Simulation summary

| formula | symmetry | system | functional | remark | result |
|---|---|---|---|---|---|
| 2H-aluminum monophosphide | - | ε_biax = +2% in the (0001) plane, all other strains zero | GFN1-xTB (tight binding) | - | energy difference ΔE with respect to the unstrained lattice 8.581 meV per atom; mean in-plane stress σ_∥ (positive = tensile) 3.042 GPa |
| hexagonal Ti2TaAlC2 | P63/mmc | (0001) biaxial strain, ε = -1.2% | PET-OMat-S (machine-learned potential) | - | energy difference ΔE with respect to the unstrained lattice 4.651 meV per atom; mean in-plane stress σ_∥ (positive = tensile) -4.844 GPa |
| monoclinic TaVH | Cm | ε_biax = +1.5% in the (001) plane, all other strains zero | MACE-MPA-0 (machine-learned potential) | - | energy difference ΔE with respect to the unstrained lattice 7.058 meV per atom; mean in-plane stress σ_∥ (positive = tensile) 6.324 GPa |
| cubic potassium hexachlorotantalate(IV) (K2TaCl6) | Fm-3m | +3% axial strain along [110] at fixed cross-section | PET-MAD-S 1.6 (machine-learned potential) | - | energy difference ΔE with respect to the unstrained lattice 1.971 meV per atom; axial stress under uniaxial loading (tensile positive) 0.719 GPa |
| GeSi9 | R3m | -2.25% biaxial strain in the (0001) plane | PET-OMAD-S (machine-learned potential) | - | energy difference ΔE with respect to the unstrained lattice 12.50 meV per atom; mean in-plane stress σ_∥ (positive = tensile) -4.506 GPa |
| rhombohedral Ge5SiN8 | R-3m | -1.2% strain applied along the [1-100] axis | DFT (PBEsol) | - | energy difference ΔE with respect to the unstrained lattice 2.121 meV per atom; axial stress under uniaxial loading (tensile positive) -5.615 GPa |
| orthorhombic TaW | Cmmm | (001) biaxial strain, ε = +1.2% | PET-OMat-S (machine-learned potential) | - | energy difference ΔE with respect to the unstrained lattice 4.308 meV per atom; mean in-plane stress σ_∥ (positive = tensile) 3.380 GPa |
| tetragonal TiRuIrAl | P4mm | (110) biaxial strain, ε = +2.4% | DFT (PBE) | - | energy difference ΔE with respect to the unstrained lattice 19.99 meV per atom; mean in-plane stress σ_∥ (positive = tensile) 8.984 GPa |
| hcp elemental thallium | - | (0001) biaxial strain, ε = -1% | DFT (PBEsol) | doubtful | energy difference ΔE with respect to the unstrained lattice 1.212 meV per atom |
| orthorhombic SrH4O3 | Pmc21 | (100) biaxial strain, ε = +1.6% | PET-OMat-S+D3(BJ) (machine-learned potential) | - | energy difference ΔE with respect to the unstrained lattice 1.037 meV per atom; mean in-plane stress σ_∥ (positive = tensile) 1.107 GPa |
| hcp titanium | - | ε_biax = +2.4% in the (0001) plane, all other strains zero | GFN1-xTB (tight binding) | - | energy difference ΔE with respect to the unstrained lattice 26.99 meV per atom; mean in-plane stress σ_∥ (positive = tensile) 7.673 GPa |
| rhombohedral InGa4P3As2 | R3m | (10-10) biaxial strain, ε = -2% | GFN1-xTB (tight binding) | - | energy difference ΔE with respect to the unstrained lattice 7.579 meV per atom; mean in-plane stress σ_∥ (positive = tensile) -2.645 GPa |
| monoclinic Cs2PNO6 | Pm | (100) biaxial strain, ε = +1% | DFT (PBEsol) | - | energy difference ΔE with respect to the unstrained lattice 0.082 meV per atom; mean in-plane stress σ_∥ (positive = tensile) 0.101 GPa |
| α-quartz silicon(IV) oxide | P3221 | +3% axial strain along [1-100] at fixed cross-section | rigid-ion Morse (force field) | - | energy difference ΔE with respect to the unstrained lattice 3.107 meV per atom; axial stress under uniaxial loading (tensile positive) 2.654 GPa |
| trigonal Ni2Al | P-3m1 | +3% strain applied along the [11-20] axis | SevenNet-0 (machine-learned potential) | - | energy difference ΔE with respect to the unstrained lattice 2.485 meV per atom; axial stress under uniaxial loading (tensile positive) 2.825 GPa |
| cubic Ba3SrO4 | Pm-3m | [110]–[001] shear strain: +1.5% | r2SCAN meta-GGA | - | energy difference ΔE with respect to the unstrained lattice 0.543 meV per atom; shear stress τ 0.569 GPa |
| tetragonal HfGeSi2O8 | I-4m2 | (001) biaxial strain, ε = -1.6% | DFT (PBE) | - | energy difference ΔE with respect to the unstrained lattice 5.233 meV per atom; mean in-plane stress σ_∥ (positive = tensile) -5.144 GPa |
| Cd3PSb | Pmm2 | -0.5% biaxial strain in the (001) plane | PET-OMat-S (machine-learned potential) | - | energy difference ΔE with respect to the unstrained lattice 0.270 meV per atom; mean in-plane stress σ_∥ (positive = tensile) -0.312 GPa |
| tetragonal Zr3GeO8 | I-42m | +2% strain applied along the [110] axis | PET-MAD-S 1.6 (machine-learned potential) | - | energy difference ΔE with respect to the unstrained lattice 4.098 meV per atom; axial stress under uniaxial loading (tensile positive) 5.846 GPa |
| monoclinic HfZrTi2O8 | Pm | -1% strain applied along the [001] axis | DFT (PBE) | - | energy difference ΔE with respect to the unstrained lattice 0.197 meV per atom; axial stress under uniaxial loading (tensile positive) -0.326 GPa |
| tetragonal Ca2H2ClBr | P4mm | (001) biaxial strain, ε = -2% | r²SCAN+D3(BJ) | - | energy difference ΔE with respect to the unstrained lattice 3.350 meV per atom; mean in-plane stress σ_∥ (positive = tensile) -1.485 GPa |
| orthorhombic BaSrRu2O6 | Imm2 | ε_biax = +1% in the (001) plane, all other strains zero | SevenNet-0 (machine-learned potential) | - | energy difference ΔE with respect to the unstrained lattice 2.517 meV per atom; mean in-plane stress σ_∥ (positive = tensile) 3.024 GPa |
| orthorhombic MgInAlO4 | Imma | +2% axial strain along [001] at fixed cross-section | BLYP | - | energy difference ΔE with respect to the unstrained lattice 2.918 meV per atom; axial stress under uniaxial loading (tensile positive) 4.007 GPa |
| monoclinic Ga2AlP3 | Cc | +2.25% strain applied along the [001] axis | GFN1-xTB (tight binding) | - | energy difference ΔE with respect to the unstrained lattice 3.482 meV per atom; axial stress under uniaxial loading (tensile positive) 2.259 GPa |
| YLuO3 | P3m1 | +2% biaxial strain in the (11-20) plane | PET-MAD-S 1.6 (machine-learned potential) | - | energy difference ΔE with respect to the unstrained lattice 6.454 meV per atom; mean in-plane stress σ_∥ (positive = tensile) 3.871 GPa |
| MgZnO2 | P4/mmm | +1.5% biaxial strain in the (001) plane | rigid-ion Morse (force field) | - | energy difference ΔE with respect to the unstrained lattice 4.105 meV per atom; mean in-plane stress σ_∥ (positive = tensile) 4.503 GPa |
| monoclinic TaWMo2 | P2/m | (001) biaxial strain, ε = +2% | revPBE | doubtful | energy difference ΔE with respect to the unstrained lattice 16.70 meV per atom |
| cubic LiHgP | F-43m | (111) biaxial strain, ε = +1% | PBE+D3(BJ) | - | energy difference ΔE with respect to the unstrained lattice 1.409 meV per atom; mean in-plane stress σ_∥ (positive = tensile) 1.186 GPa |
| rhombohedral In3GaS6 | R3 | (0001) biaxial strain, ε = +3% | revTPSS | - | energy difference ΔE with respect to the unstrained lattice 17.20 meV per atom; mean in-plane stress σ_∥ (positive = tensile) 4.311 GPa |
| YIn2N3 | C2/c | -3% biaxial strain in the (001) plane | r2SCAN meta-GGA | - | energy difference ΔE with respect to the unstrained lattice 30.98 meV per atom; mean in-plane stress σ_∥ (positive = tensile) -12.71 GPa |
| tetragonal Pb2SSe | P4/mmm | +3% axial strain along [001] at fixed cross-section | WC | - | energy difference ΔE with respect to the unstrained lattice 9.888 meV per atom; axial stress under uniaxial loading (tensile positive) 3.585 GPa |
| tetragonal InGaTe2 | I4/mcm | +2.4% axial strain along [001] at fixed cross-section | DFT (PBE) | - | energy difference ΔE with respect to the unstrained lattice 2.870 meV per atom; axial stress under uniaxial loading (tensile positive) 1.328 GPa |